With r2SCAN, we obtain for the (100) surface of Au6Cu3Ga2 (space group P-1) (4.6 Å film) (remark: doubtful) a D(E) averaged from about 0.2 eV below to about 0.2 eV above E_F of 0.328 states/eV per atom.

With r2SCAN+rVV10, we obtain for the (110) facet of orthorhombic titanium nickel silicide Ti2Ni3Si4 (space group #64) (d_slab = 7.0 Å) a D(E) averaged from about 0.2 eV below to about 0.2 eV above E_F of 0.500 states/eV per atom.

With optB88-vdW, we obtain for the (100) facet of tetragonal intermetallic WRu3 (space group #139) (d_slab = 7.6 Å) a D(E) averaged from about 0.2 eV below to about 0.2 eV above E_F of 1.214 states/eV per atom.

Calculations on the (11-20) facet of rhombohedral tantalum niobium carbide TaNbC2 (space group #160) (d_slab = 4.6 Å) with N12 yield a D(E) averaged from about 0.2 eV below to about 0.2 eV above E_F of 0.511 states/eV per atom.

With HSE06, we obtain for the (110) facet of cubic intermetallic Ca2AgIn (space group #225) (d_slab = 7.9 Å) a D(E) averaged from about 0.2 eV below to about 0.2 eV above E_F of 0.547 states/eV per atom.

With PBEsol, we obtain for the (10-10) facet of hexagonal intermetallic Ni5Al (space group #189) (d_slab = 3.7 Å) a D(E) averaged from about 0.2 eV below to about 0.2 eV above E_F of 1.388 states/eV per atom, a spin polarisation of the electronic states near the Fermi level of -61.49 % and a highest spin magnetic moment among all atomic sites of 0.538 μ_B.

With LDA, we obtain for the (10-10) facet of trigonal intermetallic Sr2CaAg3 (space group #164) (d_slab = 13.9 Å) a D(E) averaged from about 0.2 eV below to about 0.2 eV above E_F of 0.785 states/eV per atom.

With MS0, we obtain for the (001) facet of tetragonal hafnium vanadium germanide HfVGe (space group #129) (d_slab = 14.4 Å) a D(E) averaged from about 0.2 eV below to about 0.2 eV above E_F of 0.949 states/eV per atom.

With r2SCAN, we obtain for tetragonal intermetallic AgIn2Sn2 (space group #107) a D(E) averaged from about 0.2 eV below to about 0.2 eV above E_F of 0.445 states/eV per atom.

With optB88-vdW, we obtain for the (100) facet of orthorhombic iridium silver germanide IrAgGe2 (space group #31) (d_slab = 7.4 Å) a D(E) averaged from about 0.2 eV below to about 0.2 eV above E_F of 0.372 states/eV per atom.

With HISS, we obtain for the (11-20) facet of rhombohedral intermetallic CuAl4 (space group #166) (d_slab = 11.2 Å) a D(E) averaged from about 0.2 eV below to about 0.2 eV above E_F of 0.325 states/eV per atom.

With HSE06, we obtain for the (001) facet of tetragonal hafnium zirconium nitride Hf2Zr3N5 (space group #139) (d_slab = 11.3 Å) a D(E) averaged from about 0.2 eV below to about 0.2 eV above E_F of 0.279 states/eV per atom.

Calculations on the (100) surface of Hf3Te (space group I-4) (11.1 Å film) with HSE06 yield a D(E) averaged from about 0.2 eV below to about 0.2 eV above E_F of 0.590 states/eV per atom.

With vdW-DF3-opt2, we obtain for the (110) facet of orthorhombic intermetallic LaNi3Zn2 (space group #63) (d_slab = 6.1 Å) a D(E) averaged from about 0.2 eV below to about 0.2 eV above E_F of 0.690 states/eV per atom.

Calculations on the (010) facet of orthorhombic intermetallic Ba2SrAg (space group #62) (d_slab = 16.6 Å) with r2SCAN+rVV10 yield a D(E) averaged from about 0.2 eV below to about 0.2 eV above E_F of 1.362 states/eV per atom.

Calculations on the (001) facet of orthorhombic intermetallic Hf3Ni2Zn9 (space group #71) (d_slab = 10.9 Å) with r2SCAN yield a D(E) averaged from about 0.2 eV below to about 0.2 eV above E_F of 0.564 states/eV per atom.

With r2SCAN, we obtain for the (100) facet of tetragonal NpAsTe (space group #129) (d_slab = 8.1 Å) (remark: doubtful: the cell isn't fully relaxed) a D(E) averaged from about 0.2 eV below to about 0.2 eV above E_F of 0.416 states/eV per atom, a spin polarisation of the electronic states near the Fermi level of 84.85 % and a highest spin magnetic moment among all atomic sites of 3.697 μ_B.

Calculations on the (100) facet of tetragonal intermetallic Pt2AuGa2 (space group #127) (d_slab = 11.1 Å) with r2SCAN+D3(BJ)-ATM yield a D(E) averaged from about 0.2 eV below to about 0.2 eV above E_F of 0.285 states/eV per atom.

Calculations on the (0001) facet of hexagonal intermetallic CaAu3Zn3 (space group #176) (d_slab = 6.3 Å) with r2SCAN (remark: doubtful) yield a D(E) averaged from about 0.2 eV below to about 0.2 eV above E_F of 0.345 states/eV per atom.

Calculations on a (100)-oriented slab of ScGeO (thickness t ≈ 7 Å (ordered-cell indices), Lu substitution at the outermost Sc sites) with r2SCAN yield a D(E) averaged from about 0.2 eV below to about 0.2 eV above E_F of 0.268 states/eV per atom.

With r2SCAN, we obtain for the (100) facet of tetragonal intermetallic Ru5Ir4 (space group #139) (d_slab = 8.0 Å) a D(E) averaged from about 0.2 eV below to about 0.2 eV above E_F of 1.276 states/eV per atom.

Calculations on the (001) facet of tetragonal intermetallic RhCo4 (space group #139) (d_slab = 8.7 Å) with LDA yield a D(E) averaged from about 0.2 eV below to about 0.2 eV above E_F of 1.575 states/eV per atom, a spin polarisation of the electronic states near the Fermi level of -33.66 % and a highest spin magnetic moment among all atomic sites of 1.826 μ_B.

Calculations on the (100) facet of tetragonal intermetallic Pt7Ga2Sn (space group #139) (d_slab = 8.1 Å) with r2SCAN+SOC yield a D(E) averaged from about 0.2 eV below to about 0.2 eV above E_F of 0.495 states/eV per atom.

Calculations on the (010) surface of Y5ZrSb6 (space group C2/m) (19.3 Å film) with HSEsol yield a D(E) averaged from about 0.2 eV below to about 0.2 eV above E_F of 0.221 states/eV per atom.